Simulation summary

tsumgallite (gallium oxide hydroxide), at 600 K
functional: r2SCAN meta-GGA
median mean free path Λ of thermal energy carriers: 13 nm
median velocity of the phonons responsible for heat conduction: 3.5 km s⁻¹
median relaxation time of heat-carrying phonons: 3.4 ps

Al2S3 in Cc, at 600 K
functional: r2SCAN meta-GGA
median mean free path Λ of thermal energy carriers: 36 nm
median velocity of the phonons responsible for heat conduction: 3.0 km s⁻¹
median relaxation time of heat-carrying phonons: 11 ps

Ca3AlP3 in Cmce, at 600 K
functional: r2SCAN meta-GGA
median mean free path Λ of thermal energy carriers: 17 nm
median velocity of the phonons responsible for heat conduction: 3.5 km s⁻¹
median relaxation time of heat-carrying phonons: 4.6 ps

Ga2TaSbO8 in Cmmm, at 600 K
functional: r2SCAN meta-GGA
median mean free path Λ of thermal energy carriers: 10 nm
median velocity of the phonons responsible for heat conduction: 3.3 km s⁻¹
median relaxation time of heat-carrying phonons: 3.0 ps